Relaxed structures from a DFT study of these cases:
- H2 adsorbed on a full inhibitor layer of (diethylamino)trimethylsilane (bound by SiMe3(NEt2) → C4H10N* + SiC3H9*; 1.3 per nm²) on bare Mo(110)
- the reaction C3H9Si* + H2 → C3H10Si + H* at a full inhibitor layer of (diethylamino)trimethylsilane (bound by SiMe3(NEt2) → C4H10N* + SiC3H9*; 1.3 per nm²) on bare Mo(110)

They can include metastable forms and reference structures, such as a clean host or a free molecule. Learned potentials proposed many of the starting structures, and made any amorphous part.

A slab (C14H38Mo88N2Si2), relaxed in r2SCAN+rVV10 with the first 44 atoms held:
144
Lattice="12.9631 0 0 -6.1003 11.8623 0 0 0 27.5" pbc="T T F"
Mo 6.482 0 6
Mo 9.15 0.539 6
Mo 11.819 1.078 6
Mo 1.525 1.618 6
Mo 4.194 2.157 6
Mo 6.863 2.696 6
Mo 9.532 3.235 6
Mo -0.762 3.774 6
Mo 1.906 4.314 6
Mo 4.575 4.853 6
Mo 7.244 5.392 6
Mo -3.05 5.931 6
Mo -0.381 6.47 6
Mo 2.288 7.01 6
Mo 4.957 7.549 6
Mo 7.625 8.088 6
Mo -2.669 8.627 6
Mo 0 9.166 6
Mo 2.669 9.706 6
Mo 5.338 10.245 6
Mo -4.957 10.784 6
Mo -2.288 11.323 6
Mo 0 0 8.223
Mo 2.669 0.539 8.223
Mo 5.338 1.078 8.223
Mo 8.007 1.618 8.223
Mo 10.676 2.157 8.223
Mo 0.381 2.696 8.223
Mo 3.05 3.235 8.223
Mo 5.719 3.774 8.223
Mo 8.388 4.314 8.223
Mo -1.906 4.853 8.223
Mo 0.763 5.392 8.223
Mo 3.431 5.931 8.223
Mo 6.1 6.47 8.223
Mo 8.769 7.01 8.223
Mo -1.525 7.549 8.223
Mo 1.144 8.088 8.223
Mo 3.813 8.627 8.223
Mo 6.482 9.166 8.223
Mo -3.813 9.706 8.223
Mo -1.144 10.245 8.223
Mo 1.525 10.784 8.223
Mo 4.194 11.323 8.223
Mo 11.819 1.086 10.449
Mo 1.526 1.618 10.439
Mo 4.195 2.149 10.448
Mo 7.246 5.394 10.445
Mo -0.392 6.471 10.447
Mo -2.658 8.627 10.446
Mo 2.667 9.702 10.446
Mo 9.144 0.544 10.477
Mo 6.868 2.691 10.477
Mo 9.544 3.247 10.462
Mo -0.759 3.783 10.469
Mo 1.919 4.327 10.468
Mo 4.589 4.847 10.457
Mo 9.899 5.931 10.463
Mo 2.28 6.993 10.475
Mo 4.957 7.549 10.469
Mo 7.633 8.104 10.475
Mo 0.014 9.168 10.463
Mo 5.324 10.251 10.457
Mo -4.97 10.771 10.467
Mo -2.291 11.313 10.469
Mo 0.369 11.85 10.462
Mo 8.008 1.619 12.527
Mo 5.711 3.797 12.535
Mo 8.791 6.998 12.548
Mo 1.122 8.099 12.549
Mo 4.202 11.3 12.535
Mo 0.002 0.029 12.561
Mo 2.656 0.53 12.558
Mo 0.393 2.706 12.56
Mo 3.047 3.208 12.56
Mo -1.88 4.859 12.612
Mo 6.072 6.463 12.589
Mo -1.524 7.548 12.58
Mo 3.839 8.635 12.59
Mo -1.174 10.237 12.612
Mo 5.316 1.067 12.717
Mo 10.699 2.169 12.716
Mo 8.382 4.329 12.71
Mo 0.798 5.341 12.717
Mo 3.409 5.983 12.679
Mo 6.503 9.116 12.678
Mo -3.85 9.755 12.716
Mo 1.531 10.769 12.708
N 2.152 5.607 14.464
N 7.761 9.487 14.464
H 3.025 3.663 14.639
H 7.37 4.21 14.57
H 2.541 10.885 14.57
H 6.887 11.431 14.64
H 10.722 1.258 14.685
H 5.289 1.979 14.681
Si 10.066 3.875 14.817
H 1.341 7.529 14.784
H 8.576 7.567 14.791
Si -0.152 11.225 14.816
C 8.206 4.028 15.305
C 2.544 4.438 15.278
H 6.174 7.3 15.313
H 3.744 7.775 15.327
C 7.369 10.656 15.279
C 1.707 11.072 15.304
C 5.425 1.121 15.393
C 10.589 2.117 15.395
H 0.625 3.46 15.374
C 1.848 6.738 15.37
C 8.06 8.355 15.372
H -3.675 11.636 15.371
H 8.108 0.132 15.807
H 7.907 3.108 15.813
H 4.469 1.046 15.916
H 11.546 2.191 15.917
H 3.36 4.719 15.955
H 8.11 4.872 15.993
H -1.014 5.091 15.968
H -2.508 6.022 16.013
H -0.536 9.078 16.012
H -2.035 10.002 15.961
H 1.802 10.232 15.996
H 6.553 10.375 15.957
H 6.186 1.488 16.088
H 9.829 1.753 16.092
C 1.433 3.752 16.054
C -2.091 5.017 16.108
H 1.099 6.427 16.109
C 3.045 7.366 16.067
C 6.86 7.723 16.059
H -4.162 8.671 16.118
C -0.959 10.082 16.104
C -4.482 11.342 16.052
H 1.227 0.38 16.532
H 1.824 2.85 16.531
H 3.592 6.652 16.684
H 7.189 6.919 16.721
H 2.713 8.181 16.715
H 6.296 8.439 16.66
H 1.017 4.393 16.834
H -4.064 10.7 16.83
H -2.293 4.644 17.119
H -0.763 10.456 17.116

A slab (C14H40Mo88N2Si2), relaxed in r2SCAN+rVV10 with the first 44 atoms held:
146
Lattice="12.9631 0 0 -6.1003 11.8623 0 0 0 27.5" pbc="T T F"
Mo 6.482 0 6
Mo 9.15 0.539 6
Mo 11.819 1.078 6
Mo 1.525 1.618 6
Mo 4.194 2.157 6
Mo 6.863 2.696 6
Mo 9.532 3.235 6
Mo -0.762 3.774 6
Mo 1.906 4.314 6
Mo 4.575 4.853 6
Mo 7.244 5.392 6
Mo -3.05 5.931 6
Mo -0.381 6.47 6
Mo 2.288 7.01 6
Mo 4.957 7.549 6
Mo 7.625 8.088 6
Mo -2.669 8.627 6
Mo 0 9.166 6
Mo 2.669 9.706 6
Mo 5.338 10.245 6
Mo -4.957 10.784 6
Mo -2.288 11.323 6
Mo 0 0 8.223
Mo 2.669 0.539 8.223
Mo 5.338 1.078 8.223
Mo 8.007 1.618 8.223
Mo 10.676 2.157 8.223
Mo 0.381 2.696 8.223
Mo 3.05 3.235 8.223
Mo 5.719 3.774 8.223
Mo 8.388 4.314 8.223
Mo -1.906 4.853 8.223
Mo 0.763 5.392 8.223
Mo 3.431 5.931 8.223
Mo 6.1 6.47 8.223
Mo 8.769 7.01 8.223
Mo -1.525 7.549 8.223
Mo 1.144 8.088 8.223
Mo 3.813 8.627 8.223
Mo 6.482 9.166 8.223
Mo -3.813 9.706 8.223
Mo -1.144 10.245 8.223
Mo 1.525 10.784 8.223
Mo 4.194 11.323 8.223
Mo 11.819 1.084 10.447
Mo 1.524 1.619 10.439
Mo 7.251 5.391 10.441
Mo -0.392 6.471 10.448
Mo 2.663 9.703 10.443
Mo 9.146 0.544 10.471
Mo 4.195 2.158 10.458
Mo 6.871 2.696 10.472
Mo 9.55 3.248 10.459
Mo -0.76 3.782 10.468
Mo 1.922 4.328 10.479
Mo 4.59 4.847 10.451
Mo 9.899 5.93 10.461
Mo 2.28 6.995 10.473
Mo 4.956 7.548 10.467
Mo 7.627 8.099 10.469
Mo -2.66 8.628 10.452
Mo 0.015 9.171 10.465
Mo 5.323 10.244 10.451
Mo -4.971 10.763 10.472
Mo -2.289 11.309 10.461
Mo 0.369 11.853 10.46
Mo 8.013 1.631 12.524
Mo 5.719 3.811 12.542
Mo 4.191 11.29 12.531
Mo 6.839 11.851 12.55
Mo 2.659 0.535 12.593
Mo 0.388 2.682 12.581
Mo 3.063 3.212 12.582
Mo -1.869 4.853 12.611
Mo 6.071 6.46 12.587
Mo 8.785 6.994 12.551
Mo -1.535 7.547 12.576
Mo 1.113 8.111 12.55
Mo 3.828 8.639 12.593
Mo 5.36 1.105 12.691
Mo 10.709 2.158 12.719
Mo 8.394 4.322 12.71
Mo 0.803 5.349 12.714
Mo 3.404 5.993 12.685
Mo 6.488 9.1 12.692
Mo -3.866 9.739 12.717
Mo -1.165 10.266 12.654
Mo 1.522 10.772 12.712
H 1.995 2.048 13.682
H -2.737 10.861 13.753
N 2.148 5.679 14.474
N 7.726 9.444 14.466
H 2.575 10.94 14.548
H 7.389 4.189 14.576
H -5.878 11.47 14.632
H 10.738 1.246 14.686
H 5.291 1.954 14.702
H 3.094 3.791 14.696
H 8.409 7.466 14.733
Si 10.083 3.865 14.818
H 1.267 7.585 14.75
Si -0.117 11.218 14.85
C 8.225 4.005 15.31
C 2.575 4.546 15.322
C 1.799 6.819 15.35
H 3.654 7.934 15.317
C 7.323 10.604 15.288
C 1.757 11.167 15.291
C 5.382 1.09 15.41
C 10.625 2.111 15.393
H 0.681 3.523 15.421
C 8.061 8.313 15.355
H 6.077 7.496 15.58
H 8.142 0.27 15.715
H 7.928 3.08 15.81
H 6.374 10.383 15.793
H -3.684 11.369 15.78
H 4.391 0.992 15.858
H 11.595 2.191 15.888
H 8.123 4.843 16.005
H 3.369 4.878 16.003
H -0.997 5.092 15.957
H -2.495 6.019 16.003
H -4.038 8.576 15.979
H 1.898 10.383 16.039
H 9.885 1.751 16.114
C 1.481 3.837 16.1
C -2.074 5.015 16.1
H 1.051 6.497 16.087
C 2.962 7.501 16.052
H -0.417 9.068 16.071
H -1.921 9.984 16.11
H 6.08 1.459 16.169
C 6.918 7.795 16.215
C -0.837 10.07 16.184
C -4.619 11.126 16.287
H 1.893 2.944 16.579
H 3.532 6.814 16.68
H 2.59 8.305 16.691
H 1.094 0.174 16.75
H 7.249 6.924 16.785
H 1.05 4.469 16.878
H 6.564 8.542 16.928
H -2.269 4.646 17.114
H -4.413 10.407 17.082
H -0.581 10.449 17.181

A slab (C14H40Mo88N2Si2), relaxed in r2SCAN+rVV10 with the first 44 atoms held:
146
Lattice="12.9631 0 0 -6.1003 11.8623 0 0 0 27.5" pbc="T T F"
Mo 6.482 0 6
Mo 9.15 0.539 6
Mo 11.819 1.078 6
Mo 1.525 1.618 6
Mo 4.194 2.157 6
Mo 6.863 2.696 6
Mo 9.532 3.235 6
Mo -0.762 3.774 6
Mo 1.906 4.314 6
Mo 4.575 4.853 6
Mo 7.244 5.392 6
Mo -3.05 5.931 6
Mo -0.381 6.47 6
Mo 2.288 7.01 6
Mo 4.957 7.549 6
Mo 7.625 8.088 6
Mo -2.669 8.627 6
Mo 0 9.166 6
Mo 2.669 9.706 6
Mo 5.338 10.245 6
Mo -4.957 10.784 6
Mo -2.288 11.323 6
Mo 0 0 8.223
Mo 2.669 0.539 8.223
Mo 5.338 1.078 8.223
Mo 8.007 1.618 8.223
Mo 10.676 2.157 8.223
Mo 0.381 2.696 8.223
Mo 3.05 3.235 8.223
Mo 5.719 3.774 8.223
Mo 8.388 4.314 8.223
Mo -1.906 4.853 8.223
Mo 0.763 5.392 8.223
Mo 3.431 5.931 8.223
Mo 6.1 6.47 8.223
Mo 8.769 7.01 8.223
Mo -1.525 7.549 8.223
Mo 1.144 8.088 8.223
Mo 3.813 8.627 8.223
Mo 6.482 9.166 8.223
Mo -3.813 9.706 8.223
Mo -1.144 10.245 8.223
Mo 1.525 10.784 8.223
Mo 4.194 11.323 8.223
Mo 1.525 1.617 10.438
Mo 7.249 5.396 10.448
Mo -0.391 6.471 10.442
Mo -2.66 8.627 10.442
Mo 2.664 9.702 10.448
Mo 6.479 0.001 10.485
Mo 9.159 0.532 10.463
Mo 11.819 1.089 10.454
Mo 4.195 2.147 10.454
Mo 6.855 2.704 10.464
Mo 9.535 3.235 10.485
Mo -0.753 3.784 10.461
Mo 1.921 4.326 10.469
Mo 4.59 4.846 10.46
Mo 9.9 5.936 10.453
Mo 2.281 6.991 10.474
Mo 4.956 7.549 10.473
Mo 7.632 8.106 10.473
Mo 0.013 9.161 10.453
Mo 5.323 10.251 10.46
Mo -4.972 10.771 10.469
Mo -2.297 11.313 10.461
Mo 5.714 3.8 12.535
Mo 8.793 7.008 12.548
Mo 1.121 8.089 12.548
Mo 4.197 11.3 12.535
Mo -0.001 0.032 12.566
Mo 2.651 0.527 12.561
Mo 8.005 1.62 12.577
Mo 0.397 2.71 12.561
Mo 3.049 3.204 12.567
Mo -1.878 4.863 12.601
Mo 6.071 6.465 12.591
Mo -1.525 7.549 12.58
Mo 3.843 8.634 12.59
Mo -1.171 10.235 12.6
Mo 5.293 1.05 12.706
Mo 10.72 2.186 12.708
Mo 8.395 4.362 12.701
Mo 0.804 5.34 12.719
Mo 3.413 5.978 12.682
Mo 6.501 9.12 12.682
Mo -3.855 9.757 12.718
Mo 1.517 10.737 12.699
H 8.426 1.578 14.395
H 7.578 1.656 14.394
N 2.161 5.603 14.469
N 7.751 9.496 14.469
H 3.027 3.653 14.639
H 7.428 4.175 14.612
H 2.483 10.924 14.616
H 6.871 11.44 14.641
H 10.815 1.398 14.796
H 5.194 1.829 14.81
H 1.362 7.526 14.803
H 8.565 7.579 14.812
Si 10.139 3.998 14.856
Si -0.227 11.094 14.857
C 8.283 4.204 15.341
C 2.552 4.431 15.278
H 6.173 7.273 15.3
H 3.756 7.792 15.324
C 7.364 10.67 15.278
C 1.628 10.891 15.344
H -3.679 11.644 15.347
H 0.627 3.47 15.38
C 1.872 6.733 15.381
C 8.038 8.367 15.384
C 5.347 0.968 15.501
C 10.662 2.258 15.49
H 8.172 5.163 15.847
H 1.742 9.93 15.846
H 4.389 0.854 16.014
H 11.62 2.368 16.005
H 8.033 3.398 16.037
H 3.373 4.707 15.953
H -0.945 5.21 16.008
H -2.413 6.184 15.982
H -0.635 8.9 15.972
H -2.107 9.868 15.996
H 6.555 10.392 15.966
C -4.482 11.363 16.038
H 1.877 11.694 16.044
C 1.442 3.75 16.058
C -2.028 5.171 16.123
H 1.131 6.42 16.129
C 3.08 7.35 16.067
C 6.824 7.738 16.051
H -4.2 8.686 16.143
C -1.026 9.911 16.115
H 6.093 1.326 16.219
H 9.915 1.896 16.205
H 1.234 0.409 16.507
H 1.828 2.841 16.525
H 3.652 6.62 16.643
H 6.225 8.468 16.599
H 1.036 4.388 16.845
H 7.14 6.969 16.76
H 2.761 8.136 16.756
H -4.061 10.73 16.821
H -2.264 4.842 17.142
H -0.796 10.237 17.137

A slab (C14H38Mo88N2Si2), relaxed in r2SCAN+rVV10 with the first 44 atoms held:
144
Lattice="12.9631 0 0 -6.1003 11.8623 0 0 0 27.5" pbc="T T F"
Mo 6.482 0 6
Mo 9.15 0.539 6
Mo 11.819 1.078 6
Mo 1.525 1.618 6
Mo 4.194 2.157 6
Mo 6.863 2.696 6
Mo 9.532 3.235 6
Mo -0.762 3.774 6
Mo 1.906 4.314 6
Mo 4.575 4.853 6
Mo 7.244 5.392 6
Mo -3.05 5.931 6
Mo -0.381 6.47 6
Mo 2.288 7.01 6
Mo 4.957 7.549 6
Mo 7.625 8.088 6
Mo -2.669 8.627 6
Mo 0 9.166 6
Mo 2.669 9.706 6
Mo 5.338 10.245 6
Mo -4.957 10.784 6
Mo -2.288 11.323 6
Mo 0 0 8.223
Mo 2.669 0.539 8.223
Mo 5.338 1.078 8.223
Mo 8.007 1.618 8.223
Mo 10.676 2.157 8.223
Mo 0.381 2.696 8.223
Mo 3.05 3.235 8.223
Mo 5.719 3.774 8.223
Mo 8.388 4.314 8.223
Mo -1.906 4.853 8.223
Mo 0.763 5.392 8.223
Mo 3.431 5.931 8.223
Mo 6.1 6.47 8.223
Mo 8.769 7.01 8.223
Mo -1.525 7.549 8.223
Mo 1.144 8.088 8.223
Mo 3.813 8.627 8.223
Mo 6.482 9.166 8.223
Mo -3.813 9.706 8.223
Mo -1.144 10.245 8.223
Mo 1.525 10.784 8.223
Mo 4.194 11.323 8.223
Mo 11.818 1.086 10.449
Mo 1.525 1.618 10.439
Mo 4.195 2.149 10.449
Mo 7.246 5.394 10.446
Mo -0.392 6.47 10.445
Mo -2.659 8.627 10.445
Mo 2.667 9.703 10.446
Mo 9.145 0.545 10.478
Mo 6.868 2.69 10.478
Mo 9.544 3.247 10.462
Mo -0.759 3.784 10.47
Mo 1.919 4.327 10.468
Mo 4.59 4.846 10.458
Mo 9.9 5.931 10.463
Mo 2.28 6.994 10.474
Mo 4.957 7.549 10.469
Mo 7.633 8.104 10.474
Mo 0.014 9.167 10.464
Mo 5.323 10.251 10.458
Mo -4.969 10.771 10.468
Mo -2.291 11.313 10.47
Mo 0.369 11.851 10.461
Mo 8.007 1.617 12.529
Mo 5.712 3.798 12.535
Mo 8.791 6.999 12.548
Mo 1.122 8.099 12.548
Mo 4.201 11.299 12.535
Mo 0.001 0.03 12.561
Mo 2.655 0.529 12.559
Mo 0.395 2.706 12.559
Mo 3.049 3.205 12.562
Mo -1.879 4.862 12.611
Mo 6.073 6.463 12.591
Mo -1.525 7.548 12.58
Mo 3.839 8.635 12.591
Mo -1.172 10.236 12.611
Mo 5.315 1.066 12.716
Mo 10.698 2.169 12.716
Mo 8.381 4.328 12.707
Mo 0.8 5.344 12.716
Mo 3.41 5.981 12.677
Mo 6.504 9.116 12.677
Mo -3.85 9.753 12.716
Mo 1.532 10.77 12.706
N 2.155 5.607 14.465
N 7.759 9.489 14.465
H 3.038 3.668 14.643
H 7.376 4.242 14.574
H 2.538 10.856 14.575
H 6.875 11.428 14.642
H 10.715 1.258 14.688
H 5.296 1.977 14.687
Si 10.066 3.875 14.815
H 1.329 7.522 14.796
H 8.585 7.575 14.797
Si -0.152 11.223 14.815
C 8.208 4.029 15.305
C 2.544 4.438 15.278
H 6.181 7.282 15.29
H 3.734 7.813 15.287
C 7.37 10.659 15.278
C 1.706 11.07 15.306
H -3.676 11.646 15.347
C 5.425 1.116 15.397
C 10.588 2.119 15.397
H 0.627 3.45 15.351
C 1.859 6.74 15.373
C 8.056 8.358 15.373
H 8.117 0.136 15.791
H 7.898 3.103 15.792
H 4.466 1.042 15.915
H 11.548 2.192 15.914
H -1.006 5.116 15.929
H -2.041 9.982 15.933
C 1.427 3.744 16.04
H 3.35 4.72 15.967
H 8.119 4.86 16.01
H -2.513 6.024 16.01
C 3.064 7.381 16.042
C 6.85 7.717 16.044
H -0.534 9.073 16.009
H 1.795 10.242 16.013
H 6.564 10.377 15.967
C -4.477 11.354 16.038
H 6.184 1.478 16.098
H 9.83 1.758 16.099
C -2.079 5.024 16.092
H 1.131 6.421 16.13
H -4.179 8.677 16.13
C -0.967 10.073 16.093
H 1.235 0.394 16.515
H 1.817 2.843 16.519
H 3.646 6.667 16.629
H 6.269 8.431 16.63
H 7.176 6.92 16.717
H 2.739 8.179 16.713
H 1 4.381 16.817
H -4.049 10.719 16.816
H -2.252 4.646 17.107
H -0.791 10.45 17.107

A slab (C14H38Mo88N2Si2), relaxed in r2SCAN+rVV10 with the first 44 atoms held:
144
Lattice="12.9631 0 0 -6.1003 11.8623 0 0 0 27.5" pbc="T T F"
Mo 6.482 0 6
Mo 9.15 0.539 6
Mo 11.819 1.078 6
Mo 1.525 1.618 6
Mo 4.194 2.157 6
Mo 6.863 2.696 6
Mo 9.532 3.235 6
Mo -0.762 3.774 6
Mo 1.906 4.314 6
Mo 4.575 4.853 6
Mo 7.244 5.392 6
Mo -3.05 5.931 6
Mo -0.381 6.47 6
Mo 2.288 7.01 6
Mo 4.957 7.549 6
Mo 7.625 8.088 6
Mo -2.669 8.627 6
Mo 0 9.166 6
Mo 2.669 9.706 6
Mo 5.338 10.245 6
Mo -4.957 10.784 6
Mo -2.288 11.323 6
Mo 0 0 8.223
Mo 2.669 0.539 8.223
Mo 5.338 1.078 8.223
Mo 8.007 1.618 8.223
Mo 10.676 2.157 8.223
Mo 0.381 2.696 8.223
Mo 3.05 3.235 8.223
Mo 5.719 3.774 8.223
Mo 8.388 4.314 8.223
Mo -1.906 4.853 8.223
Mo 0.763 5.392 8.223
Mo 3.431 5.931 8.223
Mo 6.1 6.47 8.223
Mo 8.769 7.01 8.223
Mo -1.525 7.549 8.223
Mo 1.144 8.088 8.223
Mo 3.813 8.627 8.223
Mo 6.482 9.166 8.223
Mo -3.813 9.706 8.223
Mo -1.144 10.245 8.223
Mo 1.525 10.784 8.223
Mo 4.194 11.323 8.223
Mo 11.819 1.086 10.449
Mo 1.525 1.617 10.439
Mo 4.194 2.15 10.449
Mo 7.246 5.395 10.446
Mo -0.392 6.47 10.446
Mo -2.658 8.628 10.446
Mo 2.667 9.703 10.445
Mo 9.145 0.545 10.477
Mo 6.869 2.691 10.477
Mo 9.544 3.247 10.461
Mo -0.759 3.784 10.469
Mo 1.919 4.327 10.468
Mo 4.589 4.846 10.458
Mo 9.899 5.93 10.463
Mo 2.28 6.993 10.474
Mo 4.956 7.549 10.47
Mo 7.633 8.104 10.475
Mo 0.014 9.167 10.463
Mo 5.324 10.252 10.458
Mo -4.969 10.77 10.468
Mo -2.29 11.314 10.47
Mo 0.369 11.851 10.461
Mo 8.007 1.618 12.528
Mo 5.711 3.8 12.535
Mo 8.792 6.998 12.548
Mo 1.123 8.098 12.548
Mo 4.201 11.299 12.535
Mo 0.002 0.029 12.561
Mo 2.655 0.529 12.559
Mo 0.395 2.707 12.559
Mo 3.046 3.207 12.562
Mo -1.879 4.861 12.612
Mo 6.072 6.463 12.59
Mo -1.525 7.549 12.58
Mo 3.84 8.636 12.59
Mo -1.171 10.236 12.612
Mo 5.315 1.068 12.716
Mo 10.698 2.169 12.716
Mo 8.381 4.328 12.708
Mo 0.798 5.342 12.716
Mo 3.409 5.983 12.678
Mo 6.504 9.116 12.678
Mo -3.85 9.755 12.716
Mo 1.531 10.77 12.705
N 2.149 5.612 14.464
N 7.76 9.488 14.464
H 3.024 3.67 14.642
H 7.373 4.219 14.574
H 2.543 10.856 14.572
H 6.883 11.429 14.642
H 10.722 1.259 14.685
H 5.299 1.983 14.684
Si 10.066 3.875 14.817
H 1.33 7.532 14.783
H 8.578 7.569 14.792
Si -0.143 11.23 14.814
C 8.206 4.015 15.305
C 2.544 4.446 15.279
H 6.176 7.289 15.298
H 3.739 7.779 15.321
C 7.373 10.658 15.278
C 1.716 11.089 15.302
C 5.427 1.122 15.394
C 10.6 2.12 15.395
H 0.624 3.47 15.38
C 1.842 6.744 15.368
C 8.056 8.354 15.371
H -3.671 11.639 15.354
H 8.13 0.164 15.767
H 7.905 3.084 15.79
H 4.466 1.046 15.909
H 11.563 2.197 15.903
H -2.03 9.991 15.938
H 3.361 4.729 15.955
H 8.11 4.842 16.013
H -1.017 5.11 15.956
H -2.523 6.023 16.016
C 6.852 7.718 16.048
H -0.524 9.08 16.005
H 1.806 10.276 16.027
H 6.564 10.377 15.965
C -4.474 11.348 16.042
H 6.182 1.486 16.097
H 9.849 1.758 16.104
C 1.435 3.761 16.058
C -2.093 5.022 16.104
H 1.096 6.43 16.11
C 3.037 7.379 16.063
H -4.172 8.67 16.124
C -0.955 10.08 16.093
H 1.239 0.388 16.52
H 1.826 2.858 16.534
H 6.279 8.434 16.64
H 3.582 6.67 16.689
H 7.179 6.918 16.717
H 2.704 8.2 16.702
H 1.022 4.402 16.839
H -4.049 10.71 16.82
H -2.281 4.644 17.116
H -0.774 10.455 17.107

A slab (C11H30Mo88N2Si), relaxed in r2SCAN+rVV10 with the first 44 atoms held:
132
Lattice="12.9631 0 0 -6.1003 11.8623 0 0 0 27.5" pbc="T T F"
Mo 6.482 0 6
Mo 9.15 0.539 6
Mo 11.819 1.078 6
Mo 1.525 1.618 6
Mo 4.194 2.157 6
Mo 6.863 2.696 6
Mo 9.532 3.235 6
Mo -0.762 3.774 6
Mo 1.906 4.314 6
Mo 4.575 4.853 6
Mo 7.244 5.392 6
Mo -3.05 5.931 6
Mo -0.381 6.47 6
Mo 2.288 7.01 6
Mo 4.957 7.549 6
Mo 7.625 8.088 6
Mo -2.669 8.627 6
Mo 0 9.166 6
Mo 2.669 9.706 6
Mo 5.338 10.245 6
Mo -4.957 10.784 6
Mo -2.288 11.323 6
Mo 0 0 8.223
Mo 2.669 0.539 8.223
Mo 5.338 1.078 8.223
Mo 8.007 1.618 8.223
Mo 10.676 2.157 8.223
Mo 0.381 2.696 8.223
Mo 3.05 3.235 8.223
Mo 5.719 3.774 8.223
Mo 8.388 4.314 8.223
Mo -1.906 4.853 8.223
Mo 0.763 5.392 8.223
Mo 3.431 5.931 8.223
Mo 6.1 6.47 8.223
Mo 8.769 7.01 8.223
Mo -1.525 7.549 8.223
Mo 1.144 8.088 8.223
Mo 3.813 8.627 8.223
Mo 6.482 9.166 8.223
Mo -3.813 9.706 8.223
Mo -1.144 10.245 8.223
Mo 1.525 10.784 8.223
Mo 4.194 11.323 8.223
Mo 6.474 0.003 10.449
Mo 1.53 1.618 10.439
Mo 4.192 2.152 10.445
Mo 7.243 5.391 10.448
Mo -0.394 6.472 10.446
Mo 9.153 0.552 10.469
Mo 11.819 1.083 10.452
Mo 6.872 2.699 10.471
Mo 9.544 3.244 10.471
Mo -0.76 3.783 10.467
Mo 1.91 4.331 10.464
Mo 4.583 4.849 10.456
Mo 9.899 5.931 10.463
Mo 2.28 6.995 10.481
Mo 4.966 7.544 10.467
Mo 7.631 8.105 10.473
Mo -2.659 8.629 10.452
Mo 0.006 9.163 10.467
Mo 2.67 9.706 10.453
Mo 5.326 10.248 10.456
Mo -4.97 10.773 10.472
Mo -2.286 11.305 10.465
Mo 0.011 0.026 12.567
Mo 2.681 0.54 12.572
Mo 5.35 1.045 12.599
Mo 7.991 1.582 12.566
Mo 0.402 2.702 12.565
Mo 3.052 3.196 12.57
Mo 5.706 3.768 12.554
Mo -1.874 4.869 12.61
Mo 6.06 6.457 12.577
Mo 8.776 6.995 12.55
Mo -1.521 7.555 12.584
Mo 1.108 8.104 12.58
Mo 3.85 8.658 12.619
Mo -1.177 10.244 12.599
Mo 1.545 10.794 12.625
Mo 4.198 11.327 12.559
Mo 10.699 2.171 12.714
Mo 8.377 4.328 12.704
Mo 0.805 5.341 12.711
Mo 3.406 5.975 12.681
Mo 6.507 9.128 12.691
Mo -3.837 9.751 12.703
H 2.216 9.25 13.679
N 2.143 5.566 14.466
N 7.802 9.456 14.455
H 3.081 3.644 14.636
H 7.37 4.244 14.569
H 10.774 1.254 14.658
H 8.44 7.452 14.703
H -5.77 11.485 14.656
Si 10.055 3.855 14.809
H 1.255 7.444 14.834
H 0.633 3.377 15.287
C 8.201 4.033 15.301
C 2.541 4.39 15.265
H 3.697 7.722 15.328
C 8.101 8.301 15.331
C 7.474 10.623 15.3
C 10.565 2.092 15.376
C 1.812 6.673 15.394
H 6.095 7.528 15.513
H -3.459 11.299 15.609
H 7.878 3.115 15.796
H -0.998 5.06 15.929
H 6.571 10.419 15.887
H 9.77 1.686 16.006
H 11.488 2.176 15.957
C 1.427 3.656 15.992
H 3.323 4.683 15.977
H 8.125 4.874 15.995
H -2.482 6.009 15.984
H -4.001 8.534 15.968
C -2.075 4.999 16.079
H 1.095 6.316 16.144
C 2.995 7.336 16.077
C 6.934 7.795 16.164
C -4.366 11.123 16.197
H 1.823 2.742 16.439
H 1.435 0.202 16.663
H 3.542 6.65 16.727
H 7.234 6.906 16.724
H 2.65 8.176 16.684
H 0.985 4.26 16.786
H 6.587 8.537 16.885
H -4.132 10.416 16.995
H -2.271 4.633 17.094
